DFT results

Task: estimate the DFT-r2SCAN result for a (001)-oriented MoInO4 surface in P21/c, no. 14 (3.6 Å thick layer).
Answer: electron affinity 4.41 eV

Task: estimate the HISS result for a (11-20)-oriented Ga2Al3PAs4 surface in R3m, no. 160 (8.0 Å thick layer).
Answer: electron affinity 3.97 eV

Q: What does HISS+SOC give for a (100)-oriented InGa3Al2As6 surface in C2, no. 5 (6.1 Å thick layer)?
A: The electron affinity is 4.70 eV.

Task: estimate the DFT-HSE06 result for a (11-20)-oriented CdAlSbSe surface in R3m, no. 160 (19.5 Å thick layer).
Answer: electron affinity 3.91 eV